DFT results

compound, symmetry, method, result
Hf₈In₂C₃N₃, P3̄m1, r2SCAN, interband ε2 (0.5 eV) 50; interband ε2 (0.75 eV) 41; interband ε2 (1 eV) 38; interband ε2 (1.25 eV) 26; interband ε2 (1.5 eV) 23; interband ε2 (2 eV) 22
Sr2InSi2, P4/mbm, r2SCAN, interband ε2 (3 eV) 12; interband ε2 (5 eV) 6.0
Ni₄ZnSb, C2/m, r2SCAN, interband ε2 (0.5 eV) 73; interband ε2 (0.75 eV) 38; interband ε2 (1 eV) 26; interband ε2 (1.25 eV) 21; interband ε2 (1.5 eV) 17; interband ε2 (2 eV) 12
Y₂CuAl₈, P4/mmm, r2SCAN, interband ε2 (3 eV) 22; interband ε2 (5 eV) 7.5
SrSbAs, Cmm2, r²SCAN+rVV10, interband ε2 (0.5 eV) 27; interband ε2 (0.75 eV) 25; interband ε2 (1 eV) 23; interband ε2 (1.25 eV) 33; interband ε2 (1.5 eV) 21; interband ε2 (2 eV) 11
ScSe, P6₃/mmc, r2SCAN, interband ε2 (0.5 eV) 25; interband ε2 (0.75 eV) 27; interband ε2 (1 eV) 21; interband ε2 (1.25 eV) 15; interband ε2 (1.5 eV) 12; interband ε2 (2 eV) 5.4
NbV2Sn, P4/mmm, r2SCAN, interband ε2 (3 eV) 20; interband ε2 (5 eV) 14
Ni4CoFeS8, F-43m, r2SCAN, interband ε2 (0.5 eV) 25; interband ε2 (0.75 eV) 16; interband ε2 (1 eV) 24; interband ε2 (1.25 eV) 14; interband ε2 (1.5 eV) 16; interband ε2 (2 eV) 18
Ta₃W₂Ru, P4/mmm, r2SCAN, interband ε2 (0.5 eV) 60; interband ε2 (0.75 eV) 47; interband ε2 (1 eV) 50; interband ε2 (1.25 eV) 35; interband ε2 (1.5 eV) 30; interband ε2 (2 eV) 29
Mg₂RuZn₆, C2/m, r2SCAN, interband ε2 (0.5 eV) 91; interband ε2 (0.75 eV) 55; interband ε2 (1 eV) 44; interband ε2 (1.25 eV) 36; interband ε2 (1.5 eV) 31; interband ε2 (2 eV) 25
Ca₂PdGa₃, P6₃/mmc, r2SCAN, interband ε2 (0.5 eV) 52; interband ε2 (0.75 eV) 42; interband ε2 (1 eV) 29; interband ε2 (1.25 eV) 32; interband ε2 (1.5 eV) 35; interband ε2 (2 eV) 16
BaMg₂PtSi, I4mm, r2SCAN, interband ε2 (3 eV) 12; interband ε2 (5 eV) 4.6
NbGaGe, Cmcm, r2SCAN, interband ε2 (0.5 eV) 23; interband ε2 (0.75 eV) 15; interband ε2 (1 eV) 20; interband ε2 (1.25 eV) 21; interband ε2 (1.5 eV) 21; interband ε2 (2 eV) 23
Cu₃AsS₄, P4̄3m, r2SCAN, interband ε2 (3 eV) 6.7; interband ε2 (5 eV) 6.4
Ca2Pd3ZnAs4, P-4m2, r2SCAN, interband ε2 (0.5 eV) 63; interband ε2 (0.75 eV) 40; interband ε2 (1 eV) 22; interband ε2 (1.25 eV) 20; interband ε2 (1.5 eV) 15; interband ε2 (2 eV) 7.1
Nb3AsS3, P63/m, r2SCAN, interband ε2 (0.5 eV) 30; interband ε2 (0.75 eV) 23; interband ε2 (1 eV) 13; interband ε2 (1.25 eV) 12; interband ε2 (1.5 eV) 14; interband ε2 (2 eV) 15
La₂Pt₃AuGe₄, P4̄m2, r2SCAN, interband ε2 (0.5 eV) 52; interband ε2 (0.75 eV) 34; interband ε2 (1 eV) 22; interband ε2 (1.25 eV) 20; interband ε2 (1.5 eV) 17; interband ε2 (2 eV) 14
Ti₂CoGe₂, C2/m, r2SCAN, interband ε2 (3 eV) 15; interband ε2 (5 eV) 11
ZrCrB₂, Amm2, r2SCAN, interband ε2 (0.5 eV) 33; interband ε2 (0.75 eV) 63; interband ε2 (1 eV) 44; interband ε2 (1.25 eV) 41; interband ε2 (1.5 eV) 34; interband ε2 (2 eV) 27
Pd₉Cu₂Sb, P4/mmm, r2SCAN, interband ε2 (3 eV) 11; interband ε2 (5 eV) 5.8
SrPb₂PtO₆, P2₁/c, r2SCAN, interband ε2 (0.5 eV) 24; interband ε2 (0.75 eV) 6.0; interband ε2 (1 eV) 3.0; interband ε2 (1.25 eV) 4.7; interband ε2 (1.5 eV) 5.6; interband ε2 (2 eV) 2.0
Zr₈C₃ON₃, R3̄m, r2SCAN, interband ε2 (0.5 eV) 59; interband ε2 (0.75 eV) 35; interband ε2 (1 eV) 31; interband ε2 (1.25 eV) 20; interband ε2 (1.5 eV) 18; interband ε2 (2 eV) 13
W3Mo13, Amm2, r2SCAN, interband ε2 (3 eV) 24; interband ε2 (5 eV) 25
SrCuAgAs₂, P4/nmm, r2SCAN, interband ε2 (0.5 eV) 39; interband ε2 (0.75 eV) 18; interband ε2 (1 eV) 9.5; interband ε2 (1.25 eV) 5.7; interband ε2 (1.5 eV) 4.2; interband ε2 (2 eV) 3.1
CaAu₂Sn₃, C2/m, r2SCAN, interband ε2 (0.5 eV) 72; interband ε2 (0.75 eV) 65; interband ε2 (1 eV) 46; interband ε2 (1.25 eV) 34; interband ε2 (1.5 eV) 28; interband ε2 (2 eV) 24
Pd₂Zn₃, R3̄m, r2SCAN, interband ε2 (0.5 eV) 31; interband ε2 (0.75 eV) 41; interband ε2 (1 eV) 32; interband ε2 (1.25 eV) 25; interband ε2 (1.5 eV) 19; interband ε2 (2 eV) 13
Sc₂Pd₂Au, P4/mbm, r2SCAN, interband ε2 (3 eV) 13; interband ε2 (5 eV) 8.3
LaPtBN, P4/nmm, r2SCAN, interband ε2 (0.5 eV) 31; interband ε2 (0.75 eV) 22; interband ε2 (1 eV) 14; interband ε2 (1.25 eV) 8.4; interband ε2 (1.5 eV) 6.7; interband ε2 (2 eV) 5.1
Ce₆B₂C₃Br₃, P2/m, r2SCAN, interband ε2 (0.5 eV) 32; interband ε2 (0.75 eV) 18; interband ε2 (1 eV) 13; interband ε2 (1.25 eV) 12; interband ε2 (1.5 eV) 8.3; interband ε2 (2 eV) 7.5
SrNiSnAs, Cmcm, r2SCAN, interband ε2 (3 eV) 9.6; interband ε2 (5 eV) 7.2
Cu₂CoGa, P4/mmm, r2SCAN, interband ε2 (3 eV) 12; interband ε2 (5 eV) 8.2
ScMgRh2, P4/mmm, r2SCAN, interband ε2 (3 eV) 8.7; interband ε2 (5 eV) 12